DFT results

wurtzite GaN in P63mc, Cd on Ga's site next to Fe on Ga's site, charge 0, spin 2, about C1 symmetry, nucleus: Ga with 4 N at 1.93 to 1.99 Å, 3.17 Å from the atom with the most spin; r2SCAN on HSE06 geometries; nuclear quadrupole coupling constant (NQCC) of gallium-69 13.2 MHz; Voronoi spin population of the atom 0.006 electrons